NpFeRh2 [P4/mmm, No. 123] / DFT (r2SCAN) / reflectance (450 nm) 49 % / reflectance (550 nm) 53 % / reflectance (633 nm) 52 % / reflectance (650 nm) 51 %
Zr2Rh3Ge [P6_3/mmc, No. 194] / DFT (r2SCAN) / reflectance (450 nm) 56 % / reflectance (550 nm) 61 % / reflectance (633 nm) 63 % / reflectance (650 nm) 64 %
Mg8InGa2 [P-1, No. 2] / DFT (r2SCAN) / reflectance (450 nm) 87 % / reflectance (550 nm) 86 % / reflectance (633 nm) 85 % / reflectance (650 nm) 85 %
Pd8Ge2S [C2/m, No. 12] / DFT (r2SCAN) / reflectance (450 nm) 49 % / reflectance (550 nm) 52 % / reflectance (633 nm) 54 % / reflectance (650 nm) 54 %